DFT results

[mBEEF] Ta3MoAs3P (Cm), (010) surface, 8.4 Å film: work function = 4.87 eV
[optB88-vdW] Y2IrIn (1 1 0) (#123), 12.1-Å-thick slab: work function = 3.09 eV
[r2SCAN] V3PtN (1 0 0) (#12), 13.2-Å-thick slab: work function = 4.91 eV
[HSE06] MnRhTe (F-43m), (110) surface, 6.4 Å film: work function = 4.41 eV